Cu3PtMg2 (R-3m, rhombohedral)
functional: PBEsol
density of states within about 0.4 eV of the Fermi energy: 0.298 states/eV per atom

BaSiGe (P2/m, monoclinic), 1 + 1 superlattice
functional: LDA
density of states within about 0.4 eV of the Fermi energy: 0.251 states/eV per atom

AgCuCo2W2Ti2 (Pm, monoclinic), 1 + 1 superlattice
functional: PBEsol
density of states within about 0.4 eV of the Fermi energy: 0.825 states/eV per atom
highest Γ-point phonon frequency of the simulation cell: 317.9 cm-1

HfBiSb (P4/nmm), 1 + 1 superlattice
functional: vdW-DF
density of states within about 0.4 eV of the Fermi energy: 0.379 states/eV per atom
shear modulus (VRH average): 25.98 GPa
Young's modulus E in the Hill approximation: 69.34 GPa
second-order elastic constant C11: 103.3 GPa
second-order elastic constant C13: 39.56 GPa
second-order elastic constant C33: 122.8 GPa

GaInCd2Ag2 (Pm, monoclinic)
functional: SCAN+rVV10
density of states within about 0.4 eV of the Fermi energy: 0.296 states/eV per atom

AlZnCu2Sc4 (R-3m, rhombohedral)
functional: PBEsol
density of states within about 0.4 eV of the Fermi energy: 0.883 states/eV per atom

Ca2Rh2SiGeN2 (P4mm), 1 + 1 superlattice
functional: TPSS
density of states within about 0.4 eV of the Fermi energy: 0.207 states/eV per atom

AlZn2La4 (R-3m, rhombohedral)
functional: TM
density of states within about 0.4 eV of the Fermi energy: 1.092 states/eV per atom

AuPdV (Pmmn, orthorhombic), 2 + 2 superlattice
functional: vdW-DF-cx
density of states within about 0.4 eV of the Fermi energy: 0.840 states/eV per atom

TiNb2Mo3 (Cmmm)
functional: WC
density of states within about 0.4 eV of the Fermi energy: 1.060 states/eV per atom

Hf2Mg (R-3m, rhombohedral)
functional: LAK
density of states within about 0.4 eV of the Fermi energy: 0.523 states/eV per atom

Al3CuNiCo (Pmma, orthorhombic), 2 + 2 superlattice
functional: PBEsol
density of states within about 0.4 eV of the Fermi energy: 0.406 states/eV per atom
degree of spin polarisation around EF: 0.69 %
maximum atom-resolved spin moment: 0.148 μB